Relaxed structures from a DFT study of amorphous Mo48N12O40; melt-quenched

They can include metastable forms, forms that only their symmetry keeps from distorting, and reference structures, such as a clean host or a free molecule. Many lattices were held, and may come from another functional. Learned potentials proposed many of the starting structures, and made any amorphous part.

A cell of the glass (67 Mo, 17 N and 56 O atoms), relaxed in PBEsol with its volume free:
140
Lattice="11.8942 0 0 0 11.8942 0 0 0 11.8942" pbc="T T T"
N 5.166 0.296 0.132
O 0.211 2.061 0.231
Mo 8.942 4.106 0.24
Mo 9.223 10.624 0.23
Mo 0.107 0.166 0.698
Mo 6.724 1.208 0.845
Mo 3.028 3.218 0.824
Mo 7.966 6.284 0.821
O 3.081 10.176 0.813
N 5.164 2.811 1.022
O 0.143 5.839 0.99
Mo 1.439 7.473 0.971
O 2.936 1.12 1.062
O 6.984 4.601 1.236
O 10.093 0.166 1.329
O 9.116 9.642 1.701
O 10.183 3.651 1.864
Mo 0.3 2.878 2.132
Mo 4.993 4.656 2.075
Mo 1.824 5.155 2.067
O 0.814 10.71 2.106
O 7.944 1.678 2.211
O 5.781 6.598 2.315
O 8.576 7.137 2.292
Mo 2.302 9.305 2.401
Mo 4.388 1.744 2.539
Mo 3.784 6.934 2.473
O 6.497 11.632 2.464
Mo 1.763 0.617 2.715
Mo 10.89 5.47 2.651
O 11.13 7.501 2.958
N 4.178 8.923 3.003
Mo 10.988 11.59 3.054
O 3.825 11.795 3.179
Mo 9.38 8.59 3.431
Mo 2.705 3.108 3.638
Mo 5.484 10.443 3.636
O 5.924 2.217 3.707
O 7.277 9.175 3.657
N 9.137 11.686 3.835
Mo 7.413 0.857 3.915
N 9.372 5.176 3.904
Mo 1.038 7.117 3.887
Mo 10.179 3.331 3.971
Mo 5.711 7.778 4.012
O 10.889 9.844 4.028
O 1.522 9.126 4.306
Mo 3.587 5.471 4.548
Mo 0.374 1.702 4.574
Mo 0.725 4.508 4.598
O 8.408 2.528 4.821
O 1.44 11.837 4.833
Mo 3.311 8.266 4.878
O 5.273 4.399 4.972
O 7.047 6.725 5.077
N 9.392 7.469 5.062
Mo 8.072 10.401 5.058
Mo 3.453 0.664 5.158
Mo 9.826 1.093 5.224
O 3.873 10.427 5.217
Mo 10.278 5.664 5.486
Mo 5.154 2.431 5.562
O 11.882 7.193 5.723
O 6.707 1.085 5.819
Mo 10.547 8.945 5.843
O 5.064 7.916 5.964
Mo 5.574 11.337 5.959
Mo 1.971 10.279 6.126
Mo 5.664 5.944 6.226
Mo 1.897 6.392 6.391
Mo 2.527 3.142 6.455
N 11.36 1.196 6.583
N 1.134 4.527 6.581
N 7.434 9.202 6.559
Mo 11.496 3.219 6.745
Mo 8.259 7.321 6.709
O 0.141 9.989 6.747
Mo 8.864 3.279 6.754
O 7.272 4.694 6.849
O 2.456 8.384 6.788
O 8.696 11.762 6.792
Mo 1.452 1.019 6.908
N 3.755 5.879 6.93
N 4.241 3.062 7.388
N 10.192 4.786 7.463
Mo 9.176 9.886 7.451
O 4.93 10.093 7.464
Mo 6.008 8.406 7.718
N 2.728 11.51 7.717
Mo 6.9 1.147 7.811
Mo 4.19 1.131 7.914
Mo 9.729 1.213 8.013
Mo 6.145 3.473 7.973
O 0.838 6.511 8.192
Mo 10.732 6.613 8.313
N 10.374 8.531 8.28
Mo 3.16 9.64 8.295
Mo 0.711 10.815 8.445
Mo 8.358 5.194 8.626
Mo 4.798 6.006 8.736
N 7.018 6.737 8.7
O 10.558 10.963 8.715
O 0.736 0.883 8.834
O 4.27 7.991 8.911
O 5.647 0.271 9.147
O 8.19 0.752 9.263
Mo 10.623 3.818 9.29
O 6.995 9.41 9.277
O 1.382 9.231 9.36
N 0.917 3.512 9.477
Mo 8.663 7.881 9.502
O 4.982 3.998 9.587
O 2.945 5.648 9.564
O 10.303 1.877 9.828
Mo 8.374 2.726 9.77
Mo 2.935 3.586 9.928
Mo 11.222 9.202 9.947
O 3.29 1.506 10.021
O 3.844 10.498 9.951
Mo 1.224 6.683 10.106
Mo 5.965 7.886 10.164
Mo 1.335 1.831 10.478
O 7.512 4.488 10.509
O 9.311 9.356 10.718
Mo 5.739 10.938 10.682
Mo 10.474 6.235 10.798
O 5.202 6.162 10.886
O 1.461 11.709 11.08
O 7.604 7.398 11.244
N 10.65 4.269 11.287
Mo 0.746 4.504 11.287
O 2.567 7.637 11.28
O 11.772 7.793 11.355
Mo 5.639 4.196 11.531
O 5.605 9.245 11.515
O 11.131 10.551 11.587
Mo 3.42 11.537 11.554
O 7.985 2.329 11.706
Mo 3.329 5.704 11.667
O 7.539 11.448 11.734

A cell of the glass (67 Mo, 17 N and 56 O atoms), relaxed in PBEsol with its volume free:
140
Lattice="11.9176 0 0 0 11.9176 0 0 0 11.9176" pbc="T T T"
O 6.561 6.284 0.096
N 5.724 1.118 0.158
O 8.266 11.834 0.363
Mo 0.46 1.027 0.487
Mo 6.353 11.21 0.657
O 0.033 5.68 0.789
O 2.926 5.359 0.943
Mo 6.265 8.205 0.861
O 4.069 11.075 0.908
Mo 7.117 4.441 1.05
Mo 2.352 9.848 0.953
N 5.282 3.696 1.091
Mo 0.115 3.693 1.164
O 9.099 4.923 1.21
Mo 4.855 5.96 1.25
N 8.325 8.185 1.152
Mo 10.151 0.06 1.373
O 1.093 8.19 1.472
Mo 3.477 3.416 1.606
Mo 2.903 0.654 1.664
Mo 9.394 3.003 1.737
Mo 11.464 9.373 1.851
N 1.285 2.167 2.006
Mo 1.46 6.313 2.075
Mo 8.518 6.526 2.25
N 9.55 10.231 2.508
O 3.377 9.215 2.647
Mo 7.615 9.472 2.649
Mo 0.78 11.274 2.577
Mo 5.073 10.401 2.721
O 9.312 1.234 2.815
O 7.509 3.648 2.767
O 6.919 11.415 2.816
N 3.869 1.946 2.92
O 10.92 3.902 2.898
O 10.412 6.832 2.882
Mo 11.407 1.808 3.059
O 4.364 4.788 3.108
Mo 4.726 7.742 3.083
O 2.948 6.878 3.378
Mo 6.464 5.276 3.5
Mo 11.858 5.57 3.648
Mo 2.077 2.584 3.815
Mo 9.912 8.57 3.76
O 8.329 5.803 4.105
Mo 2.611 10.435 4.093
Mo 10.124 11.649 4.061
N 6.044 9.273 4.157
Mo 2.804 5.151 4.338
Mo 3.928 0.697 4.428
Mo 7.185 7.521 4.417
O 5.332 6.603 4.613
O 1.027 4.189 4.661
Mo 6.477 11.091 4.803
Mo 0.059 9.491 4.86
Mo 0.621 0.333 4.999
O 10.868 1.575 5.078
O 1.989 8.879 5.133
N 11.857 6.713 5.245
O 8.387 11.772 5.16
O 9.115 3.582 5.345
O 6.31 4.189 5.338
O 5.581 0.842 5.434
O 3.206 3.423 5.412
N 8.879 8.263 5.452
N 2.533 11.807 5.727
N 11.151 10.981 5.861
Mo 9.036 10.127 6.058
O 2.281 5.988 6.166
Mo 4.881 2.566 6.337
Mo 10.521 3.065 6.445
Mo 2.353 1.882 6.529
O 6.805 7.345 6.499
O 7.029 10.121 6.508
Mo 0.297 5.041 6.569
Mo 5.541 5.616 6.567
Mo 10.421 7.388 6.575
Mo 1.094 7.712 6.551
O 8.879 5.875 6.739
Mo 7.891 4.097 6.769
O 6.81 2.35 6.931
O 0.686 3.044 6.968
O 4.504 7.23 7.088
O 4.273 10.063 7.141
Mo 5.685 8.845 7.348
O 3.963 1.174 7.614
Mo 11.285 9.881 7.59
O 1.409 10.068 7.557
N 4.631 4.214 7.665
Mo 2.849 11.199 7.765
O 9.371 10.166 7.929
O 1.385 0.717 7.965
N 11.697 8.024 8.029
Mo 3.361 5.895 8.083
Mo 10.24 5.268 8.212
Mo 7.609 6.762 8.187
O 8.985 0.883 8.324
O 2.307 7.676 8.311
O 9.434 7.242 8.577
O 7.691 3.603 8.725
Mo 7.049 1.585 8.766
Mo 9.517 2.76 8.761
Mo 3.555 2.933 8.765
Mo 1.005 3.773 8.904
N 6.796 11.532 8.914
Mo 0.708 6.406 9.016
Mo 6.023 4.558 9.156
O 5.062 8.578 9.29
O 11.615 10.662 9.393
O 11.467 2.404 9.456
O 3.872 11.015 9.472
Mo 6.772 9.725 9.592
Mo 0.385 0.579 9.668
O 7.416 7.707 9.998
O 9.822 4.247 10.095
Mo 3.265 7.69 10.066
Mo 8.589 0.079 10.184
Mo 5.406 0.253 10.237
Mo 5.599 6.75 10.197
N 3.713 1.547 10.325
O 8.637 9.926 10.322
Mo 2.76 5.143 10.545
O 4.765 4.951 10.841
O 1.634 6.824 10.812
Mo 11.25 5.329 10.891
O 1.884 9.607 10.939
Mo 2.597 11.618 10.93
O 7.01 3.799 11.018
O 1.066 4.056 11.03
N 10.621 0.362 11.209
Mo 5.117 2.817 11.198
O 9.959 6.688 11.166
Mo 9.064 8.271 11.291
Mo 10.241 2.383 11.385
Mo 2.321 2.472 11.357
Mo 0.118 10.606 11.384
Mo 7.587 1.845 11.526
N 6.155 9.663 11.476
O 4.359 7.581 11.875
O 10.686 9.145 11.891

A cell of the glass (67 Mo, 17 N and 56 O atoms), relaxed in PBEsol with its volume free:
140
Lattice="11.8307 0 0 0 11.8307 0 0 0 11.8307" pbc="T T T"
Mo 11.33 0.738 0.047
O 8.659 3.084 0.032
O 1.071 7.054 0.107
Mo 2.58 8.498 0.224
N 10.589 8.874 0.161
O 11.111 2.755 0.293
N 5.821 7.487 0.318
O 5.201 1.236 0.385
Mo 4.861 5.625 0.447
O 1.393 4.247 0.522
Mo 7.428 8.885 0.601
Mo 6.586 11.393 0.605
O 9.804 5.663 0.687
N 2.293 10.461 0.668
O 3.927 3.836 0.796
O 6.367 4.223 0.77
Mo 1.904 0.718 0.937
Mo 7.296 6.052 0.966
Mo 0.298 9.914 1.169
O 3.324 6.796 1.331
O 7.933 0.91 1.381
Mo 9.708 1.919 1.477
Mo 5.034 9.336 1.485
Mo 3.956 2.151 1.93
Mo 8.995 10.936 1.871
Mo 0.407 3.042 1.96
Mo 9.789 8.25 2.048
Mo 1.484 6.621 2.15
O 7.764 7.635 2.18
O 11.799 8.108 2.178
O 5.972 2.162 2.496
O 0.213 5.057 2.628
O 5.098 5.486 2.574
Mo 2.872 10.756 2.596
N 8.186 4.303 2.655
Mo 11.797 0.107 2.767
Mo 9.989 4.805 2.819
Mo 6.333 3.991 2.853
N 9.789 0.514 3.088
O 5.055 8.073 3.136
O 3.907 0.533 3.258
Mo 7.595 1.126 3.391
O 3.189 3.234 3.361
N 8.906 9.488 3.353
Mo 3.571 6.68 3.45
O 9.761 6.731 3.459
Mo 2.033 1.461 3.612
Mo 1.27 8.763 3.64
Mo 6.933 8.922 3.612
Mo 5.493 11.171 3.719
Mo 1.692 4.468 4.008
N 0.512 2.74 4.077
O 11.658 10.303 4.06
Mo 10.373 1.962 4.326
Mo 3.794 9.001 4.45
Mo 8.283 10.859 4.633
O 5.965 1.031 4.74
Mo 8.185 3.59 4.702
N 10.177 3.916 4.692
O 6.082 4.281 4.716
O 11.641 7.927 4.745
N 3.178 5.492 5.006
O 0.109 5.398 5.197
Mo 9.866 5.863 5.201
Mo 1.501 6.834 5.163
O 6.901 7.702 5.237
N 6.493 10.253 5.199
Mo 1.401 11.021 5.156
N 2.257 0.852 5.655
Mo 11.05 9.437 5.922
Mo 11.823 3.543 6.002
O 8.259 5.168 6.21
N 9.571 10.903 6.249
Mo 8.612 1.081 6.281
N 7.284 2.534 6.258
O 9.726 7.76 6.292
Mo 11 0.626 6.449
N 4.35 8.766 6.404
Mo 5.584 1.485 6.581
Mo 2.536 2.545 6.611
Mo 6.073 4.028 6.623
Mo 3.684 6.736 6.585
N 4.39 3.117 6.73
O 5.494 5.923 6.747
Mo 2.116 8.985 6.714
O 0.669 7.385 7.006
Mo 6.331 7.672 7.011
Mo 5.738 10.13 7.016
O 4.391 11.651 7.035
O 6.954 -0.001 7.242
O 10.576 5.206 7.222
Mo 2.555 0.064 7.549
O 1.324 3.969 7.485
O 7.424 9.231 7.494
O 11.387 2.218 7.582
Mo 9.365 9.401 7.769
O 3.484 5.264 8.028
Mo 10.689 7.175 8.004
Mo 1.645 5.938 8.1
Mo 8.781 5.199 8.192
Mo 0.256 10.209 8.191
O 8.575 1.432 8.337
O 6.996 4.057 8.35
N 2.822 7.654 8.288
O 7.539 6.642 8.393
O 0.874 0.178 8.703
O 5.712 1.5 8.681
Mo 1.242 2.223 8.677
O 10.757 8.924 9.15
O 5.508 7.66 9.164
Mo 7.307 0.224 9.267
O 8.796 10.652 9.262
O 9.361 3.665 9.363
O 5.751 10.553 9.354
O 0.49 6.803 9.47
Mo 2.892 9.221 9.527
O 3.211 11.292 9.535
O 9.86 6.198 9.631
Mo 5.744 3.288 9.75
Mo 3.628 6.404 9.757
O 1.533 3.663 9.925
O 10.462 0.614 10.026
Mo 9.052 1.879 10.177
Mo 5.026 0.439 10.346
O 3.949 2.285 10.29
Mo 6.746 6.466 10.348
N 5.068 5.062 10.372
O 7.834 8.245 10.505
Mo 1.62 5.542 10.686
Mo 0.302 8.532 10.663
Mo 5.112 8.974 10.66
Mo 10.309 10.474 10.707
Mo 1.414 10.984 10.65
O 1.274 1.282 10.829
Mo 8.855 4.878 10.903
Mo 9.326 7.377 11.432
Mo 6.754 2.411 11.485
Mo 2.591 2.879 11.623
O 4.797 10.69 11.732
O 8.429 10.541 11.798
